hexagonal ScN (P63/mmc), started as P-3m1 / r²SCAN / density of states N(E) averaged over approximately E_F ± 0.2 eV: 0.037 states/eV per atom
NbSSe, sheet / rSCAN / density of states N(E) averaged over approximately E_F ± 0.2 eV: 0.917 states/eV per atom